DFT results

Mg$_2$OSe (space group Pmmn, #59)
functional: hybrid DFT (HSE06)
computed bandgap energy: 3.57 eV

MgHgSi$_2$O$_6$ (space group C2/c, #15)
functional: DFT (r2SCAN)
mass per unit volume: 5.44 g/cm3
energy relative to competing phases: 9 meV/atom
cohesive energy E$_c$: 5.37 eV atom⁻¹

Ca3MgO4 (space group Pm-3m)
functional: DFT (r2SCAN)
shear modulus G: 88 GPa
Young's modulus E: 215 GPa

Th$_4$TiN$_5$ (space group Pmmn, #59)
functional: DFT (r2SCAN)
formation energy per atom: -1.70 eV atom⁻¹

Ge$_3$Te$_2$O$_{12}$ (space group R-3, #148)
functional: hybrid DFT (HSE06)
computed E$_g$^dir: 1.83 eV
computed energy gap including spin-orbit interaction: 1.78 eV
mass per unit volume: 6.36 g/cm3
energy relative to competing phases: 169 meV/atom

LiNb$_2$CO$_2$ (space group P-3m1, #164)
functional: DFT (r2SCAN)
bulk modulus B: 165 GPa

Zr2Ge (space group I4/mcm), (103) surface
functional: DFT (r2SCAN)
surface energy γ: 2.12 J/m²

VMn$_8$Si$_2$B$_9$ (space group Cmcm, #63), (010) surface
functional: DFT (r2SCAN)
workfunction: 4.26 eV